Relaxed structures from a DFT study of these cases:
- an S vacancy with added H near the interface of amorphous HfO2 on monolayer WS2
- an S vacancy near the interface of amorphous HfO2 on monolayer WS2

They can include metastable forms and reference structures, such as a clean host or a free molecule. Learned potentials proposed many of the starting structures, and made any amorphous part.

A periodic cell (H9Hf46O96S31W16, charge -1), relaxed in r2SCAN+rVV10:
198
Lattice="12.6808 0 0 0 10.9819 0 0 0 19.6542" pbc="T T T"
S 4.487 1.378 1.443
S 1.305 1.391 1.484
S 7.694 1.381 1.462
S 10.858 1.389 1.539
S 6.076 4.138 1.5
S 9.304 4.135 1.501
S 12.469 4.12 1.522
S 1.365 6.854 1.521
S 7.659 6.884 1.51
S 10.867 6.865 1.496
S 2.931 9.595 1.483
S 9.264 9.642 1.526
S 12.454 9.621 1.493
S 6.081 9.668 1.54
S 2.965 4.098 1.56
S 4.495 6.889 1.564
W 2.886 0.472 3.004
W 6.103 0.624 3.027
W 7.7 3.22 3.037
W 10.871 8.701 3.047
W 9.246 0.491 3.078
W 12.445 0.458 3.08
W 4.623 3.113 3.068
W 1.355 3.174 3.095
W 10.871 3.228 3.09
W 2.939 5.942 3.107
W 6.096 5.952 3.092
W 9.261 5.97 3.058
W 12.457 5.955 3.078
W 1.357 8.697 3.066
W 4.493 8.741 3.094
W 7.662 8.718 3.067
H 4.082 1.246 4.086
S 1.361 1.35 4.638
S 10.833 1.381 4.647
S 3.017 4.044 4.639
S 6.131 4.07 4.649
S 9.266 4.146 4.626
S 12.465 4.134 4.65
S 7.677 6.889 4.635
S 10.844 6.873 4.609
S 9.266 9.602 4.591
S 12.452 9.594 4.613
S 2.924 9.672 4.634
S 6.077 9.746 4.613
S 7.634 1.446 4.651
S 1.358 6.869 4.656
S 4.523 6.889 4.655
H 8.978 10.107 6.684
H 11.293 7.433 6.921
H 8.972 3.396 7.157
O 2.482 2.038 7.254
O 11.883 10.66 7.298
O 12.034 2.576 7.372
H 6.274 5.424 7.42
O 12.134 7.508 7.39
O 9.126 10.769 7.372
Hf 10.697 1.192 7.537
O 1.573 4.755 7.629
O 6.678 6.295 7.572
O 3.625 6.612 7.644
O 5.313 3.87 7.803
O 4.291 9.778 7.842
O 8.911 2.817 7.937
O 1.891 9.764 7.994
Hf 3.083 0.509 8.331
O 5.154 1.084 8.268
Hf 3.577 4.72 8.27
Hf 1.027 2.845 8.356
O 10.999 4.977 8.368
Hf 12.637 9.281 8.427
O 7.545 8.959 8.497
Hf 0.09 5.814 8.58
Hf 6.574 2.586 8.663
Hf 3.242 8.205 8.658
Hf 5.963 10.198 8.858
O 1.287 7.495 9.091
O 7.48 0.669 9.265
O 1.026 1.104 9.317
Hf 7.181 7.025 9.278
O 10.434 0.724 9.446
O 9.096 6.423 9.439
O 10.687 8.84 9.435
Hf 9.081 10.05 9.416
O 2.972 3.194 9.597
O 7.45 4.409 9.578
Hf 9.584 4.391 9.624
O 5.278 8.07 9.598
O 0.592 4.253 9.934
O 3.678 5.557 10.16
O 3.155 0.177 10.338
O 0.432 9.689 10.384
O 5.932 2.534 10.532
O 12.162 6.537 10.46
O 11.106 3.187 10.596
O 3.044 8.284 10.795
O 5.775 10.561 10.794
O 8.421 8.529 10.869
O 8.54 2.65 11.021
Hf 10.191 7.345 10.96
O 6.488 6.221 11.121
Hf 1.153 0.516 11.209
Hf 0.865 7.917 11.2
Hf 10.292 1.562 11.329
Hf 4.602 6.951 11.325
O 8.858 10.921 11.33
Hf 7.085 1.062 11.44
Hf 2.907 4.004 11.444
O 10.231 5.33 11.402
Hf 6.824 4.158 11.57
Hf 12.176 4.671 11.651
Hf 4.022 10.173 11.871
O 1.493 5.457 11.98
O 1.772 2.304 12.106
O 12.026 0.757 12.215
O 11.62 8.254 12.15
O 4.857 4.271 12.281
O 5.233 8.594 12.503
O 2.064 10.243 12.514
Hf 8.243 9.291 12.78
O 8.181 4.678 13.049
O 9.266 7.389 13.01
O 4.528 0.616 13.069
O 6.839 2.437 13.053
O 1.497 7.89 13.061
O 3.744 6.558 13.17
O 7.125 10.878 13.202
O 9.792 1.697 13.313
O 12.294 3.583 13.385
O 9.939 9.828 13.54
O 2.768 4.033 13.691
O 12.181 6.155 13.673
Hf 1.779 6.078 14.014
Hf 11.045 7.941 14.085
Hf 11.165 0.364 14.158
Hf 1.318 2.6 14.158
O 6.014 5.958 14.206
Hf 8.523 3.02 14.3
Hf 8.047 6.286 14.412
Hf 5.025 7.758 14.357
O 7.183 8.317 14.417
Hf 1.6 9.455 14.407
Hf 5.888 0.89 14.471
Hf 4.628 4.477 14.458
O 12.241 9.589 14.573
O 1.707 0.549 14.685
O 3.554 9.103 14.86
O 4.777 2.511 15.141
Hf 11.556 4.784 15.192
O 9.988 6.171 15.154
O 0.933 4.569 15.343
O 12.431 1.767 15.361
O 1.363 7.538 15.404
O 10.176 3.274 15.477
O 7.804 4.531 15.527
O 3.427 5.825 15.498
O 7.516 1.793 15.556
O 5.704 10.295 15.687
O 10.171 0.542 15.829
O 9.911 8.712 15.897
O 2.258 2.604 16.123
O 11.978 6.562 16.425
O 5.241 7.795 16.382
O 7.85 6.928 16.494
O 5.286 4.51 16.608
Hf 7.082 8.888 16.622
Hf 1.278 0.73 16.734
O 1.639 9.68 16.665
Hf 3.898 9.518 16.872
Hf 11.213 2.097 17.057
Hf 4.229 2.476 17.111
Hf 10.161 7.116 17.133
O 11.819 4.099 17.177
O 8.071 10.529 17.176
O 3.341 0.541 17.307
Hf 1.222 3.995 17.314
Hf 0.822 7.739 17.272
O 12.065 0.13 17.419
Hf 7.199 5.071 17.352
Hf 10.25 10.188 17.38
Hf 7.738 1.557 17.529
Hf 3.804 5.999 17.47
O 3.06 7.92 17.815
O 5.794 1.589 17.923
O 1.619 5.935 17.865
O 0.537 2.223 18.022
O 11.59 8.472 17.951
O 3.245 4.013 18.059
O 9.742 1.274 18.209
O 7.837 3.439 18.153
O 9.161 5.665 18.248
O 5.651 9.41 18.162
O 8.934 8.513 18.27
O 5.67 6.081 18.528
H 5.849 10.225 18.644
H 9.529 4.902 18.71
H 5.823 6.814 19.138
H 8.813 8.37 19.215

A periodic cell (H9Hf46O96S31W16, charge -1, net moment 2 μB), relaxed in r2SCAN+rVV10:
198
Lattice="12.6808 0 0 0 10.9819 0 0 0 19.6542" pbc="T T T"
S 4.471 1.391 1.426
S 1.301 1.388 1.502
S 7.658 1.388 1.471
S 10.837 1.395 1.55
S 2.883 4.138 1.513
S 6.067 4.14 1.475
S 9.255 4.122 1.521
S 12.423 4.127 1.527
S 1.325 6.88 1.518
S 4.462 6.892 1.538
S 7.646 6.883 1.501
S 10.835 6.87 1.5
S 2.904 9.626 1.485
S 6.067 9.624 1.503
S 9.247 9.647 1.526
S 12.431 9.638 1.504
W 2.917 0.488 3.021
W 6.042 0.494 3.012
W 4.489 3.195 3.014
W 7.633 3.212 3.047
W 9.217 0.49 3.078
W 12.428 0.467 3.093
W 1.332 3.203 3.092
W 10.834 3.229 3.102
W 2.902 5.952 3.091
W 6.065 5.955 3.065
W 9.232 5.968 3.062
W 12.423 5.966 3.079
W 1.336 8.715 3.069
W 4.484 8.736 3.074
W 7.636 8.713 3.065
W 10.847 8.705 3.054
H 4.468 1.391 3.963
S 1.366 1.369 4.635
S 7.577 1.398 4.626
S 2.954 4.081 4.646
S 6.042 4.092 4.614
S 9.212 4.138 4.631
S 1.332 6.883 4.649
S 4.496 6.889 4.633
S 7.643 6.882 4.625
S 10.814 6.876 4.615
S 9.238 9.604 4.591
S 12.432 9.603 4.621
S 2.927 9.678 4.633
S 6.048 9.685 4.633
S 10.804 1.383 4.657
S 12.431 4.145 4.652
H 8.974 10.117 6.683
H 11.298 7.437 6.923
H 8.98 3.404 7.157
O 2.491 2.045 7.254
O 11.894 10.668 7.3
O 12.042 2.582 7.371
H 6.279 5.43 7.416
O 12.14 7.513 7.39
O 9.137 10.772 7.373
Hf 10.705 1.198 7.537
O 1.581 4.762 7.63
O 6.686 6.3 7.572
O 3.634 6.617 7.645
O 5.321 3.875 7.805
O 4.299 9.784 7.843
O 8.917 2.822 7.935
O 1.899 9.77 7.993
Hf 3.091 0.515 8.331
O 5.162 1.089 8.269
Hf 3.585 4.725 8.272
Hf 1.035 2.852 8.356
O 11.006 4.982 8.368
Hf 12.645 9.286 8.426
O 7.553 8.965 8.497
Hf 0.097 5.82 8.58
Hf 6.582 2.591 8.664
Hf 3.249 8.211 8.658
Hf 5.971 10.202 8.859
O 1.295 7.5 9.09
O 7.488 0.674 9.265
O 1.035 1.11 9.316
Hf 7.189 7.03 9.277
O 10.442 0.729 9.446
O 9.104 6.429 9.439
O 10.696 8.845 9.435
Hf 9.089 10.055 9.416
O 2.979 3.2 9.598
O 7.458 4.415 9.578
Hf 9.592 4.397 9.624
O 5.286 8.075 9.598
O 0.598 4.258 9.933
O 3.687 5.562 10.162
O 3.163 0.182 10.338
O 0.44 9.695 10.384
O 5.939 2.54 10.533
O 12.171 6.542 10.461
O 11.113 3.193 10.596
O 3.052 8.289 10.794
O 5.782 10.566 10.795
O 8.429 8.534 10.869
O 8.548 2.656 11.02
Hf 10.199 7.35 10.959
O 6.496 6.227 11.122
Hf 1.161 0.522 11.208
Hf 0.873 7.923 11.199
Hf 10.3 1.567 11.328
Hf 4.61 6.958 11.326
O 8.866 10.926 11.33
Hf 7.093 1.067 11.439
Hf 2.917 4.009 11.445
O 10.24 5.335 11.401
Hf 6.833 4.164 11.57
Hf 12.184 4.676 11.651
Hf 4.03 10.179 11.871
O 1.502 5.461 11.98
O 1.781 2.309 12.107
O 11.629 8.26 12.15
O 12.034 0.763 12.214
O 4.866 4.276 12.283
O 5.242 8.601 12.503
O 2.071 10.248 12.513
Hf 8.252 9.297 12.779
O 8.189 4.684 13.049
O 9.274 7.395 13.01
O 4.536 0.624 13.067
O 6.849 2.443 13.053
O 1.506 7.895 13.06
O 3.754 6.564 13.171
O 7.133 10.883 13.2
O 9.8 1.704 13.312
O 12.302 3.589 13.385
O 9.947 9.835 13.54
O 2.777 4.039 13.691
O 12.189 6.161 13.674
Hf 1.787 6.084 14.014
Hf 11.053 7.947 14.084
Hf 11.173 0.37 14.157
Hf 1.327 2.606 14.157
O 6.023 5.966 14.208
Hf 8.532 3.026 14.3
Hf 8.057 6.292 14.412
Hf 5.035 7.766 14.357
O 7.193 8.323 14.417
Hf 1.606 9.46 14.406
Hf 5.897 0.897 14.468
Hf 4.636 4.485 14.459
O 12.248 9.595 14.571
O 1.716 0.554 14.684
O 3.559 9.105 14.857
O 4.787 2.518 15.141
Hf 11.564 4.789 15.194
O 9.998 6.177 15.155
O 0.942 4.574 15.343
O 12.441 1.772 15.362
O 1.367 7.543 15.404
O 10.185 3.279 15.477
O 7.813 4.538 15.526
O 3.434 5.831 15.499
O 7.525 1.798 15.556
O 5.711 10.296 15.675
O 10.18 0.548 15.828
O 9.926 8.716 15.896
O 2.269 2.609 16.122
O 11.987 6.561 16.433
O 5.248 7.801 16.385
O 7.859 6.936 16.494
O 5.296 4.517 16.606
Hf 7.087 8.895 16.619
Hf 1.287 0.735 16.733
O 1.646 9.684 16.664
Hf 3.902 9.523 16.868
Hf 11.223 2.101 17.058
Hf 4.239 2.479 17.11
Hf 10.17 7.121 17.134
O 11.829 4.101 17.177
O 8.081 10.533 17.169
O 3.349 0.546 17.304
Hf 1.233 3.999 17.313
Hf 0.831 7.742 17.274
O 12.074 0.134 17.418
Hf 7.209 5.077 17.351
Hf 10.26 10.192 17.378
Hf 7.75 1.561 17.529
Hf 3.813 6.005 17.471
O 3.067 7.926 17.816
O 5.804 1.584 17.918
O 1.631 5.938 17.867
O 0.549 2.227 18.022
O 11.601 8.476 17.953
O 7.848 3.443 18.148
O 3.256 4.015 18.058
O 9.752 1.276 18.209
O 9.17 5.67 18.249
O 5.653 9.448 18.152
O 8.946 8.52 18.27
O 5.681 6.086 18.525
H 5.842 10.298 18.577
H 9.537 4.905 18.709
H 5.837 6.797 19.158
H 8.829 8.381 19.216

A periodic cell (H9Hf46O96S31W16, charge -3), relaxed in r2SCAN+rVV10:
198
Lattice="12.6808 0 0 0 10.9819 0 0 0 19.6542" pbc="T T T"
S 4.428 1.49 1.426
S 7.644 1.459 1.411
S 6.037 4.234 1.442
S 2.837 9.688 1.431
S 1.256 1.474 1.49
S 10.797 1.501 1.549
S 2.839 4.217 1.5
S 9.191 4.208 1.545
S 12.381 4.208 1.523
S 1.271 6.958 1.493
S 4.422 6.974 1.494
S 7.612 6.983 1.475
S 10.799 6.962 1.478
S 12.375 9.735 1.485
S 6.011 9.768 1.5
S 9.205 9.752 1.504
W 2.875 0.518 2.967
W 6.037 0.666 3.011
W 7.533 3.238 3.026
W 4.468 3.304 3.012
W 6.033 6.046 3.031
W 1.288 8.796 3.037
W 4.402 8.82 3.024
W 7.585 8.819 3.032
W 10.802 8.794 3.036
W 9.173 0.596 3.067
W 12.385 0.561 3.078
W 1.299 3.288 3.083
W 10.797 3.325 3.105
W 2.863 6.033 3.059
W 9.205 6.088 3.052
W 12.375 6.054 3.068
H 4.718 1.733 3.993
S 1.363 1.433 4.606
S 2.927 4.176 4.634
S 5.997 4.216 4.622
S 9.129 4.222 4.6
S 12.401 4.234 4.647
S 1.299 6.969 4.622
S 4.456 6.982 4.585
S 7.592 6.994 4.596
S 10.78 6.977 4.616
S 9.181 9.699 4.562
S 12.39 9.69 4.594
S 2.885 9.757 4.613
S 5.98 9.801 4.582
S 7.554 1.476 4.681
S 10.762 1.475 4.668
H 8.95 10.121 6.653
H 11.459 7.427 6.757
H 8.954 3.37 7.138
O 2.522 2.041 7.288
H 6.306 5.429 7.341
O 11.93 10.675 7.336
O 12.043 2.575 7.427
O 12.193 7.498 7.389
O 9.173 10.712 7.387
Hf 10.708 1.187 7.489
O 6.699 6.28 7.589
O 1.589 4.74 7.654
O 3.658 6.586 7.665
O 5.339 3.839 7.828
O 8.915 2.822 7.945
O 4.314 9.756 7.864
O 1.917 9.743 8.02
Hf 3.11 0.492 8.336
O 5.178 1.062 8.289
Hf 3.601 4.691 8.258
Hf 1.051 2.831 8.372
O 11.025 4.966 8.389
Hf 12.662 9.268 8.427
O 7.568 8.934 8.517
Hf 0.111 5.805 8.579
Hf 6.605 2.565 8.663
Hf 3.267 8.182 8.667
Hf 5.99 10.177 8.862
O 1.317 7.469 9.117
O 7.504 0.643 9.271
O 1.064 1.088 9.332
Hf 7.203 6.998 9.285
O 10.427 0.729 9.426
O 9.12 6.405 9.45
Hf 9.111 10.033 9.409
O 10.72 8.825 9.454
O 3.002 3.182 9.617
O 7.471 4.396 9.597
Hf 9.605 4.372 9.624
O 5.303 8.043 9.61
O 0.623 4.236 9.956
O 3.7 5.542 10.164
O 3.188 0.161 10.349
O 0.461 9.671 10.395
O 5.965 2.509 10.542
O 12.182 6.52 10.466
O 11.127 3.174 10.606
O 3.072 8.27 10.807
O 5.805 10.535 10.803
O 8.448 8.507 10.883
O 8.562 2.627 11.023
Hf 10.215 7.329 10.967
O 6.513 6.2 11.139
Hf 1.185 0.497 11.217
Hf 0.888 7.897 11.209
Hf 10.314 1.539 11.316
Hf 4.627 6.929 11.329
O 8.882 10.898 11.336
Hf 7.112 1.037 11.449
Hf 2.923 3.999 11.447
O 10.252 5.314 11.411
Hf 6.849 4.133 11.582
Hf 12.196 4.659 11.655
Hf 4.051 10.151 11.879
O 1.51 5.455 11.992
O 1.8 2.285 12.117
O 12.05 0.74 12.207
O 11.647 8.232 12.161
O 4.877 4.244 12.285
O 5.26 8.574 12.51
O 2.095 10.227 12.526
Hf 8.266 9.267 12.79
O 9.293 7.366 13.022
O 4.567 0.582 13.087
O 6.867 2.409 13.067
O 8.209 4.646 13.058
O 1.526 7.878 13.072
O 3.765 6.537 13.17
O 7.155 10.855 13.219
O 9.815 1.677 13.309
O 12.322 3.572 13.39
O 9.964 9.807 13.543
O 2.786 4.023 13.698
O 12.206 6.143 13.69
Hf 1.801 6.066 14.027
Hf 11.067 7.923 14.101
Hf 11.189 0.349 14.155
Hf 1.341 2.587 14.165
O 6.039 5.933 14.195
Hf 8.542 2.985 14.326
Hf 8.073 6.26 14.418
Hf 5.048 7.732 14.363
O 7.206 8.287 14.422
Hf 1.628 9.439 14.421
Hf 5.922 0.864 14.499
Hf 4.649 4.46 14.467
O 12.268 9.576 14.566
O 1.73 0.534 14.688
O 3.58 9.082 14.872
O 4.794 2.487 15.136
Hf 11.579 4.765 15.205
O 10.014 6.146 15.165
O 12.451 1.752 15.356
O 0.957 4.557 15.354
O 1.371 7.524 15.416
O 10.204 3.252 15.475
O 7.823 4.509 15.528
O 3.453 5.82 15.498
O 7.541 1.763 15.591
O 5.724 10.268 15.713
O 10.203 0.518 15.822
O 9.951 8.677 15.895
O 2.272 2.591 16.124
O 5.262 7.761 16.372
O 12.002 6.533 16.452
O 7.88 6.895 16.494
O 5.311 4.495 16.587
Hf 1.302 0.714 16.738
Hf 7.108 8.846 16.658
O 1.664 9.665 16.669
Hf 3.934 9.506 16.89
Hf 11.233 2.071 17.062
Hf 4.245 2.467 17.112
O 8.109 10.498 17.127
O 11.839 4.074 17.178
Hf 10.187 7.093 17.153
O 3.364 0.525 17.296
Hf 1.242 3.981 17.329
Hf 0.848 7.724 17.294
O 12.094 0.106 17.402
Hf 7.234 5.039 17.366
Hf 10.275 10.168 17.387
Hf 3.834 5.99 17.481
Hf 7.743 1.503 17.591
O 3.077 7.904 17.802
O 5.8 1.602 17.913
O 1.646 5.92 17.863
O 11.61 8.459 17.95
O 0.552 2.201 18.012
O 3.266 4.006 18.044
O 7.912 3.399 18.104
O 9.776 1.214 18.204
O 5.683 9.318 18.169
O 9.172 5.653 18.262
O 8.945 8.499 18.265
O 5.702 6.043 18.506
H 9.511 4.958 18.843
H 5.869 9.879 18.939
H 8.822 8.371 19.215
H 5.822 6.584 19.299

A periodic cell (H9Hf46O96S31W16, charge -3), relaxed in r2SCAN+rVV10:
198
Lattice="12.6808 0 0 0 10.9819 0 0 0 19.6542" pbc="T T T"
S 4.409 1.482 1.391
S 7.643 1.459 1.397
S 6.006 4.212 1.442
S 2.821 9.691 1.433
S 1.259 1.474 1.499
S 10.791 1.497 1.547
S 2.806 4.231 1.478
S 9.182 4.21 1.528
S 12.358 4.209 1.516
S 1.25 6.966 1.489
S 4.4 6.968 1.48
S 7.591 6.972 1.463
S 10.78 6.963 1.475
S 9.191 9.745 1.498
S 12.364 9.739 1.485
S 5.992 9.761 1.485
W 2.897 0.508 2.988
W 6.03 0.674 2.975
W 7.543 3.235 3.013
W 4.393 3.286 2.985
W 2.842 6.036 3.049
W 6.008 6.036 3.019
W 9.182 6.081 3.045
W 1.274 8.801 3.04
W 4.384 8.811 3.016
W 7.567 8.809 3.018
W 10.788 8.795 3.033
W 9.159 0.591 3.06
W 12.378 0.562 3.079
W 1.287 3.31 3.074
W 10.773 3.325 3.1
W 12.354 6.053 3.062
H 4.364 1.571 3.913
S 1.35 1.441 4.602
S 2.904 4.182 4.633
S 5.963 4.183 4.585
S 9.113 4.224 4.599
S 12.379 4.234 4.64
S 1.278 6.966 4.617
S 4.44 6.974 4.578
S 7.566 6.984 4.584
S 10.759 6.975 4.609
S 2.876 9.74 4.624
S 9.158 9.692 4.554
S 12.374 9.693 4.595
S 5.966 9.809 4.558
S 7.526 1.482 4.659
S 10.746 1.473 4.663
H 8.953 10.119 6.646
H 11.45 7.429 6.757
H 8.953 3.368 7.132
O 2.527 2.045 7.284
H 6.307 5.429 7.337
O 11.93 10.677 7.331
O 12.043 2.576 7.42
O 12.189 7.5 7.383
O 9.173 10.713 7.379
Hf 10.708 1.188 7.484
O 1.591 4.742 7.649
O 6.702 6.279 7.583
O 3.66 6.585 7.664
O 5.341 3.84 7.824
O 8.916 2.821 7.94
O 4.316 9.758 7.857
O 1.918 9.746 8.014
Hf 3.111 0.494 8.331
O 5.181 1.063 8.284
Hf 3.602 4.69 8.256
Hf 1.052 2.832 8.365
O 11.023 4.968 8.379
Hf 12.663 9.269 8.421
O 7.569 8.934 8.511
Hf 0.111 5.806 8.572
Hf 6.607 2.565 8.658
Hf 3.267 8.184 8.659
Hf 5.991 10.177 8.857
O 1.317 7.471 9.108
O 7.506 0.642 9.265
O 1.066 1.089 9.326
Hf 7.206 6.998 9.279
O 10.427 0.73 9.421
O 9.122 6.406 9.444
O 10.722 8.826 9.448
Hf 9.112 10.033 9.403
O 3.001 3.182 9.614
O 7.475 4.396 9.592
Hf 9.608 4.372 9.618
O 5.306 8.045 9.603
O 0.617 4.237 9.944
O 3.707 5.538 10.163
O 3.19 0.163 10.344
O 0.463 9.672 10.389
O 5.968 2.509 10.537
O 12.186 6.521 10.461
O 11.127 3.174 10.601
O 3.074 8.271 10.798
O 5.806 10.535 10.798
O 8.45 8.507 10.878
O 8.564 2.625 11.019
Hf 10.218 7.329 10.962
O 6.515 6.2 11.133
Hf 1.188 0.498 11.211
Hf 0.89 7.899 11.202
Hf 10.316 1.538 11.311
Hf 4.63 6.933 11.32
O 8.884 10.897 11.33
Hf 7.114 1.037 11.444
Hf 2.934 3.996 11.446
O 10.256 5.314 11.404
Hf 6.853 4.132 11.577
Hf 12.199 4.658 11.649
Hf 4.054 10.153 11.875
O 1.515 5.448 11.985
O 1.804 2.284 12.113
O 12.052 0.74 12.2
O 11.65 8.233 12.155
O 4.884 4.236 12.284
O 5.26 8.574 12.504
O 2.097 10.226 12.519
Hf 8.269 9.266 12.785
O 9.297 7.365 13.016
O 4.571 0.584 13.082
O 6.871 2.408 13.063
O 8.215 4.645 13.053
O 1.53 7.876 13.064
O 3.768 6.534 13.159
O 7.157 10.854 13.213
O 9.818 1.676 13.304
O 12.325 3.571 13.384
O 9.968 9.806 13.537
O 2.792 4.021 13.695
O 12.21 6.141 13.682
Hf 1.806 6.064 14.02
Hf 11.193 0.348 14.148
Hf 11.072 7.921 14.095
Hf 1.344 2.586 14.16
O 6.044 5.93 14.188
Hf 8.546 2.984 14.32
Hf 8.076 6.258 14.412
Hf 5.05 7.727 14.356
O 7.208 8.285 14.415
Hf 1.632 9.437 14.415
Hf 5.926 0.863 14.495
Hf 4.655 4.456 14.463
O 12.272 9.574 14.56
O 1.734 0.533 14.682
O 3.584 9.082 14.865
O 4.799 2.484 15.133
Hf 11.584 4.763 15.198
O 10.018 6.144 15.159
O 0.962 4.556 15.348
O 12.456 1.751 15.351
O 1.378 7.523 15.408
O 10.208 3.25 15.47
O 7.826 4.508 15.521
O 3.46 5.822 15.49
O 7.545 1.761 15.586
O 5.728 10.268 15.71
O 10.208 0.517 15.816
O 9.955 8.676 15.888
O 2.276 2.589 16.119
O 12.007 6.534 16.441
O 5.266 7.757 16.364
O 7.884 6.893 16.488
O 5.316 4.494 16.581
Hf 1.306 0.713 16.732
Hf 7.112 8.844 16.652
O 1.668 9.663 16.662
Hf 3.939 9.505 16.884
Hf 11.237 2.071 17.056
Hf 4.249 2.465 17.109
Hf 10.192 7.092 17.146
O 8.114 10.496 17.122
O 11.843 4.074 17.171
O 3.369 0.523 17.289
Hf 1.247 3.98 17.323
Hf 0.853 7.723 17.286
O 12.098 0.104 17.396
Hf 7.239 5.037 17.36
Hf 10.28 10.167 17.381
Hf 3.84 5.99 17.475
Hf 7.747 1.501 17.587
O 3.081 7.904 17.795
O 5.805 1.603 17.912
O 1.65 5.92 17.855
O 11.615 8.457 17.944
O 0.555 2.2 18.006
O 3.272 4.006 18.037
O 7.919 3.397 18.097
O 9.781 1.212 18.198
O 5.688 9.312 18.16
O 9.179 5.65 18.253
O 8.95 8.497 18.258
O 5.706 6.039 18.501
H 9.52 4.952 18.828
H 5.867 9.847 18.952
H 8.829 8.372 19.209
H 5.83 6.579 19.295
